First-principles data

Ga2BN3 in Imm2, no. 44, (100) face, 8.8 Å thin film
functional: HLE17
calculated lowest direct bandgap: 2.595 eV